Calculated properties

Compound	Space group	System	Method	Remark	Result	observed
potassium yttrium tetrafluoride	R-3m	+3% shear strain between [0001] and [1-100]	LDA	-	energy relative to the unstrained cell 1.262 meV/atom; shear stress 0.967 GPa	-
magnesium chromite	Cmc21	+1% uniaxial strain along [001]	vdW-DF-C09	-	net moment 0.00 μB per atom	-
O3-NaRhO2	-	-1.5% biaxial strain in the (0001) plane	PBEsol	-	energy relative to the unstrained cell 4.891 meV/atom; mean in-plane stress, positive in tension -4.688 GPa	-
Mn5Se8	C2/m	-	HSEsol	-	largest spin moment on one atom 3.895 μB	-
ordered MgS0.2Se0.6Te0.2	Imm2	-	r2SCAN	-	volume 26.9 Å³ per atom	-
cubic perovskite caesium calcium fluoride	-	+2.25% shear strain between [110] and [001]	PBEsol	-	energy relative to the unstrained cell 0.692 meV/atom; shear stress 0.528 GPa	-
Cr2GeO4F2	Pnma	on the lattice of V2GeO4F2	PBEsol	-	mean electron mass 1.40 electron masses	-
Ni1 Pt1 Si2	Pmc21	+1% uniaxial strain along [010]	WC	doubtful: it includes the strain energy of another functional's geometry	energy relative to the unstrained cell 2.113 meV/atom	-
ordered GeS1.25Te0.25Se0.5	Cm	-	PET-OMat-S (machine-learned potential)	-	volume 22.1 Å³ per atom	-
ordered Ba0.5Sr0.5TiO3	P4/mmm	-	r2SCAN	-	lattice constant a 5.590 Å; lattice constant c 3.947 Å; density 5.609 g/cm³; mean distance to the nearest neighbour 2.137 Å; shortest distance from Ba to its first shell of neighbours 2.795 Å; longest distance from Ba to its first shell of neighbours 2.815 Å	-
Mo1 N2 Nb1	P321	-	PBE	-	calculated band gap 0.00 eV	-
Al2S3	R-3c	+1% biaxial strain in the (0001) plane	PBE	-	lattice constant a 6.134 Å; lattice constant c 16.36 Å; density 2.806 g/cm³; mean distance to the nearest neighbour 2.406 Å; shortest distance from S to its first shell of neighbours 2.406 Å; longest distance from S to its first shell of neighbours 2.475 Å	unstrained Al2S3 (γ, R-3c): density 2.36 g/cm³